Calculated properties

We ran r²SCAN on CoNi<sub>5</sub>Ga<sub>3</sub>GeAs<sub>2</sub> [Pmn2<sub>1</sub>] and found that its calculated band gap is 0.00 eV.
When Li<sub>3</sub>Nd<sub>3</sub>Sb<sub>4</sub> [R3m] (spin-restricted) is calculated with r²SCAN+rVV10 (remark: 4f levels left out), the calculated band gap is 0.00 eV.
When MgAl<sub>2</sub>SbAsSe<sub>4</sub> [P3m1] is calculated with HSE06, the calculated band gap is 0.12 eV.
When Th3Mn3Fe8B4 [P6/mmm] is calculated with r²SCAN, the calculated band gap is 0.00 eV.
When 3R-MoS<sub>2</sub> [R3m] is calculated with evGW0, the calculated band gap is 1.46 eV.
We ran r²SCAN+rVV10 on ScMg<sub>3</sub>TiSb<sub>4</sub> [C2] and found that its calculated band gap is 0.00 eV.
When Ni<sub>2</sub>FeSbO<sub>6</sub> [R3] is calculated with HSE06, the calculated band gap is 3.29 eV.
We ran HSE06 on Hf<sub>2</sub>N<sub>2</sub>Se [Immm] and found that its calculated band gap is 2.93 eV.